Simulation summary

We ran hybrid DFT (HSE06) on In3P2As (P3m1) and found that its calculated widest band gap in the vicinity of the Fermi level is 0.749 eV and its calculated energy separation between the highest filled and lowest empty states is 0.749 eV. We ran SevenNet-0 (machine-learned potential) on the point defect F(O) in a sheet of YOI (yttrium oxyiodide) (1 of 8 replaced) and found that its energy of substitution is 0.56 eV. When the point defect V(Al)^0 (site 1 of 3) in HfAl3 (hafnium trialuminide) (C2/m) (supercell size: 32 atoms, chemical potential limit: Al-rich) is calculated with SevenNet-0 (machine-learned potential), the formation energy E_f is 1.54 eV. We ran PBE+rVV10L on the (010) surface of TiPdSi2 (Pmn21) (17.2 Å film) and found that its WF is 4.69 eV. We ran DFT-PBEsol on a neutral Fe vacancy in InFeO3 (P63/mmc) (30-atom cell) and found that its average outward breathing displacement of the defect's nearest neighbours is 0.289 angstrom and its maximum host-atom displacement Δr_max is 0.403 angstrom. We ran DFT-PBEsol on the (100) surface of NaPd3 (I4/mmm) (7.9 Å film) and found that its γ_surf is 1.00 J m-2. When the (001) surface plane of Co (cobalt) (Fm-3m) (film thickness 3.5 Å) is calculated with DFT-PBE, the density of states within about 0.2 eV of the Fermi energy is 1.205 states/eV per atom, the spin polarization near EF is -74.52 % and the maximum spin magnetic moment on a single atom is 1.802 μ_B. When ordered Ti0.75Zr0.25O2 (P-42m) is calculated with SevenNet-l3i5 (machine-learned potential), the ΔHf is -3.01 eV atom⁻¹. When the point defect As(O) in CuO (cupric oxide) (P4_2/mmc) (1 of 16 replaced) is calculated with DFT-PBEsol, the density of states within about 0.4 eV of the Fermi energy is 0.500 states/eV per atom. When Rh2O3(II)-type indium(III) oxide is calculated with HSE06@PBE, the calculated lowest direct bandgap is 2.416 eV. As measured, In2O3 (cubic, Ia-3) has a band gap of 2.8 eV. We ran SCAN on a (110) film of SrS (about 8 Å thick, with Sn for the outermost Sr) and found that its electron affinity (EA) is 4.17 eV. We ran DFT-PBEsol on the (111) surface plane of L12 Ni3Mn (film thickness 8.1 Å) and found that its WF is 4.94 eV. When the (11-20) surface plane of CdS (cadmium sulphide) (P6_3/mmc) (film thickness 7.6 Å) is calculated with DFT-PBE, the γ_surf is 0.19 J m-2. When ordered Ge0.75Si0.25 (Imm2) is calculated with DFT-PBEsol, the lattice constant a is 3.964 angstrom, the lattice parameter b is 13.06 angstrom and the lattice parameter c is 6.847 angstrom. We ran MACE-MPA-0 (machine-learned potential) on ZnLa3O4 (P-43m) and found that its ΔHf is -2.64 eV atom⁻¹. We ran rev-vdW-DF2 on the (010) surface plane of AlGa3N3P (Cm) (film thickness 6.7 Å) and found that its electron affinity (EA) is 3.98 eV. When the point defect Si(As) (site 1 of 3) in ordered GaP0.5As0.5 (Pm) (1 of 6 replaced) is calculated with rSCAN (remark: doubtful: it includes the strain energy of another functional's geometry), the energy of substitution is 1.76 eV. We ran DFT (LDA) on TaNb4C3N2 (Amm2) (remark: doubtful: it includes the strain energy of another functional's geometry) and found that its ΔHf is -0.77 eV atom⁻¹. We ran DFT-PBEsol on the point defect V(O)^0 in delafossite copper scandium oxide (R-3m) (28-atom supercell, elemental reference states) and found that its formation energy E_f is 5.35 eV. We ran DFT (LDA) on ordered In0.4Ga0.2Al0.4As (R3m) (remark: doubtful: it includes the strain energy of another functional's geometry) and found that its ΔHf is -0.33 eV atom⁻¹. We ran WC on the point defect V(As)^0 (site 1 of 2) in Ga5N2As3 (Cm) (simulation box of 30 atoms) (remark: doubtful) and found that its total spin moment ms of the cell is 0.086 μ_B and its maximum spin magnetic moment on a single atom is 0.019 μ_B. When the (001) surface plane of Co2MoB4 (Immm) (film thickness 18.5 Å) is calculated with PW91 (remark: doubtful: it includes the strain energy of another functional's geometry), the γ_surf is 2.43 J m-2. When the (100) surface plane of RbGeCl3 (rubidium germanium chloride) (P2_1/m) (film thickness 16.4 Å) is calculated with PET-OMAD-S (machine-learned potential), the γ_surf is 0.11 J m-2. We ran DFT-PBEsol on the (100) surface plane of AlIn2Cu3O6 (C2/m) (film thickness 5.1 Å) and found that its electron affinity (EA) is 4.45 eV. When Mo substituting for Sc in Sc2AgGeN4 (P-6m2) (1 in 8) is calculated with DFT (LDA), the density of states within about 0.4 eV of the Fermi energy is 0.110 states/eV per atom. When the (110) surface of Li3Cl2I (I4/mmm) (13.7 Å film) is calculated with DFT (r2SCAN), the ionization energy is 6.52 eV. We ran DFT-PBE on GeSi4C5 (I-4m2) and found that its calculated widest band gap in the vicinity of the Fermi level is 1.398 eV and its calculated energy separation between the highest filled and lowest empty states is 1.398 eV. We ran DFT-PBE on the (11-20) surface plane of Nb2TaHfN4 (P3m1) (film thickness 4.5 Å) and found that its WF is 3.96 eV. We ran PET-MAD-S 1.6+D3(BJ) (machine-learned potential) on the point defect Ba(Cs) in Cd4CsAs3 (P4/mmm) (1 of 4 replaced) and found that its energy of substitution is -1.08 eV. We ran r2SCAN+D3(BJ) on the point defect V(S)^0 (site 2 of 4) in Mo3NbS8 (Pmm2) (24-atom supercell, elemental reference states) and found that its formation energy E_f is 3.51 eV. We ran HSE06@PBE on the (100) surface of Sr2ZrSnO6 (I4/m) (5.8 Å film) and found that its calculated energy gap is 4.53 eV. We ran DFT (r2SCAN) on the (11-20) surface of SbAs (R3m) (6.1 Å film) and found that its nearest-neighbor distance averaged over all atoms is 2.563 angstrom, its geometric slab thickness excluding atomic radii is 3.859 angstrom and its shortest interatomic distance is 2.465 angstrom.